Crystal, Space group, Case, Theory, Remark, ²⁹Si isotropic hyperfine coupling constant [MHz], ²⁹Si anisotropic hyperfine parameter b (with A∥ = a + 2b) [MHz]
β-Si3N4, P63/m, "Hf on Si's site next to Hf on Si's site, charge -1, spin 1/2, about C1 symmetry, nucleus: Si with 4 N at 1.67 to 1.76 Å, 2.99 Å from the atom with the most spin", DD-PBE0 on HSE06 geometries, the isotropic part lacks core polarization, -11.2, -0.40
4H-SiC, -, "Al_Si–O_C, 4H polytype, charge 0, spin 1/2, on the hexagonal site of C and the quasi-cubic site of Si, about C1 symmetry, nucleus: Si with 4 C at 1.87 to 1.89 Å, 2.9 Å from the atom with the most spin, the 3rd highest in isotropic coupling's size of 3 such", DFT-HSE06, the isotropic part lacks core polarization, -30.0, -2.27
diamond cubic Si, Fd-3m, "Cu_i center, charge 0, spin 1/2, about Td symmetry, nucleus: Si with 4 Si at 2.36 to 2.39 Å and 1 Cu at 2.42 Å, 2.42 Å from the atom with the most spin, mean of 4 alike", r2SCAN on HSE06 geometries, probably depends on the cell's size; the isotropic part lacks core polarization, -27.6, 0.47